{"compound": "BiOF₂(110) surface", "space_group": "P1̄", "method": "r2SCAN+rVV10", "remark": "may be polar", "E_surf [J m⁻²]": 0.27}
{"compound": "Pd₂AgSi₃Sb₂P₆(111) surface", "space_group": "I4̄2m", "method": "PBEsol", "E_surf [J m⁻²]": 0.88}
{"compound": "NbTe₃Br(010) surface", "space_group": "C2/c", "method": "r2SCAN+rVV10", "E_surf [J m⁻²]": 0.13}
{"compound": "Rh₂Zr₂O₇(110) surface", "space_group": "Fd3̄m", "method": "r2SCAN", "remark": "may be polar", "E_surf [J m⁻²]": 1.61}
{"compound": "Ti₄TaN₅(101̄0) surface", "space_group": "P6₃/mmc", "method": "r2SCAN", "E_surf [J m⁻²]": 2.63}
{"compound": "ScAsTe₃(401̄) surface", "space_group": "C2/m", "method": "r2SCAN+rVV10", "E_surf [J m⁻²]": 0.30}
{"compound": "TiTaB₂(210) surface", "space_group": "P2₁/m", "method": "r2SCAN", "E_surf [J m⁻²]": 3.24}
{"compound": "LiAlGe₆(213̄) surface", "space_group": "P1̄", "method": "r2SCAN+rVV10", "E_surf [J m⁻²]": 1.13}
{"compound": "Ba2Si3O6(TeO3)2", "space_group": "P213", "system": "(110) surface", "method": "r2SCAN", "E_surf [J m⁻²]": 0.75}
{"compound": "GeClF(111) surface", "space_group": "P2₁3", "method": "r2SCAN", "E_surf [J m⁻²]": 0.03}
{"compound": "Re2IrAl2", "space_group": "I4/mmm", "system": "(001) surface", "method": "PBEsol", "E_surf [J m⁻²]": 3.04}
{"compound": "MgAs₄(102) surface", "space_group": "P4₁2₁2", "method": "r2SCAN", "remark": "may be polar", "E_surf [J m⁻²]": 0.70}
{"compound": "Sn₄Ge₄SeS₇(102̄) surface", "space_group": "P2₁", "method": "r2SCAN+rVV10", "E_surf [J m⁻²]": 0.42}
{"compound": "Na₅(CN₂)₂(N₃)", "space_group": "I4/mmm", "system": "(101)-oriented surface", "method": "r2SCAN", "remark": "may be polar", "E_surf [J m⁻²]": 0.73}
{"compound": "TlTa₃O₈F₂(111) surface", "space_group": "Cmmm", "method": "r2SCAN", "remark": "perhaps lowered by a distortion", "E_surf [J m⁻²]": 0.89}
{"compound": "Li₆Sn₄S₅(310) surface", "space_group": "C2/m", "method": "r2SCAN+rVV10", "E_surf [J m⁻²]": 0.49}